Simulation summary

We ran DFT-r2SCAN on InGa₂AlP₄ (space group P3m1) and found that its calculated widest gap near the Fermi level is 1.434 eV and its calculated gap between filled and empty levels is 1.434 eV.
We ran DFT-r2SCAN on the neutral point defect Hfᵢ in MgHfPt₂Bi₂ (space group Fdd2) (24-atom cell) and found that its calculated gap between filled and empty levels is 0.000 eV.
We ran DFT-r2SCAN on a neutral B vacancy (site 1 of 2) in YbAl3B4O12 (space group R32) (40-atom cell) (remark: 4f levels left out; 4f moments left out) and found that its net spin moment of the cell is 3 μB and its largest spin moment on one atom is 0.787 μB.
We ran DFT-PBEsol on a vanadium-on-Mn substitution in MgMnAu₂ (space group P4/mmm) (1 in 8) (remark: doubtful) and found that its substitution energy is 0.54 eV.